SrAu₂Ga₂Sn in P3̄m1, #164 was studied in PBEsol, where its density of electronic states g(E) within roughly 0.2 eV on either side of the Fermi level equals 0.365 states/eV per atom.
Within r2SCAN+SOC, Pd₇GaAs₂ in I4/mmm, #139 is found to have a density of electronic states g(E) within roughly 0.2 eV on either side of the Fermi level of 0.359 states/eV per atom.
Within HSE06, the La₃AuAg₃ (010) surface in Imm2, #44 (9.4 Å thick film) is found to have a density of electronic states g(E) within roughly 0.2 eV on either side of the Fermi level of 0.786 states/eV per atom.
the Sc₂Pd₃Sn₂ (112̄0) surface in R3m, #160 (11.3 Å thick film) was studied in HSE06, where its density of electronic states g(E) within roughly 0.2 eV on either side of the Fermi level equals 0.500 states/eV per atom.